- first intermediate in the aqueous oxidation of the Ge-Ge bond of GeH2(OH)-GeH3 (a cluster model of germanium) by H2O2 with HCl, 3 further explicit waters, etchant at 1 mol/L, its parts already together, multistep oxidation; at this point: adduct: B3LYP-D4/C-PCM Ge-Ge distance (bond to the leaving group) 2.431 Å
- first transition state in the aqueous oxidation of the Ge-Ge bond of Ge(OGeH3)2(GeH3)-GeH3 (a cluster model of germanium under its native oxide) by HO2⁻, 3 further explicit waters, etchant at 1 mol/L, multistep oxidation; at this point: Ge-O forms: B3LYP-D4/C-PCM (remark: the vibrations don't confirm a saddle) Ge-Ge distance (bond to the leaving group) 2.446 Å, magnitude of the imaginary frequency 24 cm-1, Ge-O distance (forming bond) 2.867 Å, angle between the forming bond and the bond to the leaving group 77 degrees
- the second transition state in the aqueous cleavage of the Ge-Ge bond of Ge(GeH3)2(OH)-GeH3 (a cluster model of germanium) by water (helped by NH3), 3 further explicit waters, etchant at 1 mol/L, associative path; at this point: Ge-Ge breaks: B3LYP-D4/C-PCM Ge-Ge distance (bond to the leaving group) 3.092 Å, magnitude of the imaginary frequency 43 cm-1
- third transition state in the aqueous cleavage of the Ge-Ge bond of Ge(OH)2F-GeH3 (a cluster model of germanium) by F⁻, 3 further explicit waters, etchant at 1 mol/L, associative path; at this point: Ge-Ge breaks: B3LYP-D4/C-PCM Ge-Ge distance (bond to the leaving group) 3.447 Å, magnitude of the imaginary frequency 97 cm-1
- the first intermediate in the aqueous cleavage of the Ge-Ge bond of Ge(OH)2F-GeH3 (a cluster model of germanium) by HF, 3 further explicit waters, etchant at 1 mol/L, associative path; at this point: adduct: B3LYP-D4/C-PCM Ge-Ge distance (bond to the leaving group) 2.441 Å
- third transition state in the aqueous cleavage of the Ge-Ge bond of Ge(OGeH3)(GeH3)2-GeH3 (a cluster model of germanium under its native oxide) by water, 3 further explicit waters, in pure water, associative path; at this point: H transfer: B3LYP-D4/C-PCM Ge-Ge distance (bond to the leaving group) 4.439 Å, magnitude of the imaginary frequency 884 cm-1